PO* on Co(0001); rev-vdW-DF2 (remark: this method missed its lab check); reaction energy to form it from the gases H2O, PH3 and H2 -1.52 eV
amorphous SiOₓ with x = 1.75 (modelled as Si40O70), one H2 molecule; rev-vdW-DF2 on r²SCAN+rVV10 geometries (remark: not checked against measurements; the glass is a bond-switching model); solution energy at the most stable site (relative to the free gas, negative if bound, median of 5 cells) -0.14 eV
clean (100) surface of TiN, reaction [C4H7O]* + MoF6 → F* + [C4H7O]MoF5* at a full inhibitor layer of butanal (bound by butanal → C4H7O* + ½ H2; 5.6 per nm²), slab cell with a surface area of 1.78 nm²; r²SCAN+rVV10 (remark: not checked against measurements; from a constrained structure, not a true saddle; the top may be a constrained point on the way into the layer); ETS relative to the separated reactants -0.24 eV
PtAl (P213), interstitial Cl; PBEsol + defect scattering theory (remark: not checked against measurements; only the initial slope, as a whole at.% may add far less; a host atom left its site as it relaxed); dρ_0/dc (c → 0) 156 μΩ cm per at.%
Ge (Fd-3m) with Al on 1.56% of the Ge sites (6.8×10²⁰ cm⁻³), periodic array of neutral dopants, at the undoped r2SCAN lattice, conduction band edge taken at L; r2SCAN meta-GGA (remark: not checked against measurements); change in Fermi level penetration into the valence band caused by the spin–orbit interaction (undoped host, rigid-band model, matched hole concentration) 0.091 eV
gaseous WCl2Br3⁺, singlet, cation of: tribromodichlorotungsten; ωB97X-D3(BJ); zero point energy (ZPE) 0.160 eV; lowest normal-mode frequency (harmonic) 41 1/cm; max. harmonic vib. freq. 429 1/cm
the reaction HfCl2* → HfCl* + Cl* on Hf/N-terminated HfN(100); rev-vdW-DF2; Hf-Cl separation at the saddle point for the dissociating bond 3.89 Å; TS imaginary mode frequency with a frozen slab (absolute value) 43 1/cm; Bader charge on the adsorbate in the transition state (net) -0.71 e; ZPE difference between transition state and initial state -0.02 eV
cubic magnesia (No. 225), primary Mg recoil, one simulation of a primary knock-on atom with 6 bonds to oxygen, 0 K cell of 184 atoms, launched with 117 eV roughly 3° off [100] and 3° from head-on toward a bonded neighbor, launch line passing 0.1 Å from the oxygen atom 2.1 Å ahead; r²SCAN molecular dynamics; E_pot(t = 3.33 fs) − E_pot(perfect crystal) 21.89 eV; E_pot(t = 4.49 fs) − E_pot(perfect crystal) 47.13 eV; E_pot(t = 6.68 fs) − E_pot(perfect crystal) 31.05 eV; E_pot(t = 10.02 fs) − E_pot(perfect crystal) 67.95 eV; E_pot(t = 15.38 fs) − E_pot(perfect crystal) 50.69 eV; E_pot(t = 22.8 fs) − E_pot(perfect crystal) 48.28 eV
the aqueous cleavage of the Si-O bond of SiF3-OAs(OH)2 (a cluster model of arsenic-doped oxide) by HF2⁻, 3 further explicit waters, etchant at 1 mol/L, associative path; LC-ωPBE-D3(BJ)/SMD//B3LYP-D4 (remark: this method missed its lab check; the change with temperature is unreliable); base-10 logarithm of the per-bond Eyring rate in s⁻¹ at 80 °C and an etchant concentration of 1 mol L⁻¹ 6.4
tetragonal tungsten silicide (No. 139), free-standing (101) slab, 2.97 nm thick,, [1-1-1] transport at 300 K, 30 atomic layers, two Si-terminated surfaces with an as-cut outer Si–W interlayer distance of 0.99 Å; r2SCAN meta-GGA (remark: not checked against measurements); width-normalized ballistic conductance 9.36 G₀/nm; specific ballistic conductance Gb/A 0.244 ×10¹⁵ S/m²; Sharvin conductance per unit area relative to the bulk value 1.60; σ/σ_bulk in the constant relaxation time approximation with τ = τ_bulk 0.759
unimolecular decomposition of the isolated, weakly bound CH2ClI⁻ complex to CH2Cl⁻ and atomic I; ωB97M-V//ωB97X-D3(BJ) (remark: not checked against measurements); ΔE of dissociation at 0 K 2.54 eV
hydroxylated anatase TiO2(001), with 4.7 terminal OH per nm², after adsorbing 4.7 HF per nm², 1.28 nm² cell; r²SCAN+rVV10 (remark: a rebuilt layer, which a real surface needn't reach); Bader charge before modification (mean), lifted surface O bonded to 1 added H -1.17 e; mean Bader charge after the modification, lifted surface O bonded to 1 H of the added atoms -1.22 e
substitutional Ag at the Ni site 4.0 Å below the Ni/Si-terminated NiSi(111) surface, b < a < c setting; rev-vdW-DF2; perpendicular height of silver measured from the outermost atoms of the clean surface -3.89 Å; distance of Ag from the ideal lattice position 0.08 Å; nearest-neighbor Ag–Si distance 2.43 Å; nearest-neighbor Ag–Ni distance 2.68 Å; QTAIM charge of Ag -0.49 e; maximum host-atom displacement 0.22 Å
gas-phase reaction Ir(MeCp)(chd) → IrH(chd) + cyclo[C(CH2)CHCHCHCH], chd: 1,3-cyclohexadiene; ωB97M-V//PBE0-D3(BJ) (remark: not checked against measurements); ΔHr(T = 298 K) 379.9 kJ mol⁻¹
SiH2(NHtBu)2 adsorbed on fluorinated α-Al2O3(0001), with 15.3 bridging F per nm², undissociated, 0.73 molecules/nm²; r²SCAN+rVV10; closest nonbonded contact between adsorbate H and surface F 2.48 Å
α-quartz silicon dioxide (No. 154), point defect Li_i; r²SCAN with HSE06 band edges (remark: a lower state may be missing; a further charge may be stable); highest thermodynamically stable charge state 1 e; lowest stable charge state 0.00 e
the asymmetric 38.8° grain boundary (-8 -11 10)/(16 -5 -2) (Σ95) in CsCl-type RuAl; RPBE (remark: not checked against measurements); GBE 1.6 J/m^2
clean Cu(111), Cl atom (bonded to 3 Cu of the surface; one of 2 alike) of reacted Cl2 (split into 2 × Cl (on Cu)), adsorbate coverage of 1.14 per nm²; r²SCAN on r²SCAN+rVV10 geometries (remark: other products may be lower); net Bader charge of the chlorine atom in the ground state -0.54 e; final-state partial charge on Cl from Bader analysis, including the charge of the core hole -0.03 e; Bader electrons gained by the adsorbate upon core-hole creation (overestimates the charge transfer) 0.52
Si3N4 (amorphous, 4.3 NH2 + 4.3 NH per nm²), surface N atom (bonded to 2 H and Si, and to Zr of the adsorbate; 0.1 Å above the adsorbate-free surface's top heavy atom) beside intact adsorbed ZrCl4, adsorbate coverage of 0.86 per nm²; r²SCAN+rVV10 (remark: one small patch, and a learned potential made the glass; the surface is metastable, as it has a lower form); bonded N–H distance 1.02 Å; bonded N–Si distance 1.77 Å; N–Zr bond length to the adsorbate 2.39 Å
gas-phase reaction SiCl3(NEtMe) → SiHCl3 + MeN=CHMe; transition-state theory on PBE0-D3(BJ) (remark: not checked against measurements); log10 of the high-pressure-limit unimolecular rate constant k∞ in s⁻¹ at 200 °C -17.6; log10 of the high-pressure-limit unimolecular rate constant k∞ in s⁻¹ at 300 °C -12.2; log10 of the high-pressure-limit unimolecular rate constant k∞ in s⁻¹ at 400 °C -8.4
gaseous Ni(EtCp), name: (ethylcyclopentadienyl)nickel; CCSD(T)//ωB97X-D3(BJ) (remark: a ground state's spin is unsure); adiabatic ionization energy 6.69 eV
isolated neutral Ru–Tl diatomic system, spin-polarized (unrestricted), lowest state found; scalar-relativistic ωB97M-V (remark: unlike r2SCAN's); net number of unpaired spins at a separation of 1.8 Å 1; net number of unpaired spins at a separation of 2 Å 1
isolated neutral Nb–Xe diatomic system, lowest-lying state found, taken as positive with the positive pole at Xe; scalar-relativistic r²SCAN; dipole at 0.8 Å internuclear separation 2.58 D; dipole at 0.9 Å internuclear separation 2.89 D; dipole at 1 Å internuclear separation 2.96 D; dipole at 1.1 Å internuclear separation 2.47 D; dipole at 1.2 Å internuclear separation 1.71 D; dipole at 1.3 Å internuclear separation 1.04 D
reaction of the HF2⁻ anion with SiH(OH)2–GeH3 (model compound for SiGe) that cleaves the Si–Ge linkage in water, microsolvated by 3 extra waters, 1 mol/L etchant, associative route; ωB97M-V/SMD//B3LYP-D4 (remark: this method missed its lab check; the change with temperature is unreliable; ωB97M-V's barriers for Ge and SiGe are far above those from measured etch rates); activation free energy at 80 °C (largest rise from the reactants or any earlier minimum) 56.1 kJ mol⁻¹; base-10 logarithm of the per-bond Eyring rate in s⁻¹ at 80 °C and an etchant concentration of 1 mol L⁻¹ 4.6